| Compound | Symmetry | Functional | Modulus of elasticity in shear [GPa] | Young's modulus of elasticity [GPa] |
|---|---|---|---|---|
| Li2C2O4·10H2O | P-1 | r2SCAN+rVV10 | 12 | 32 |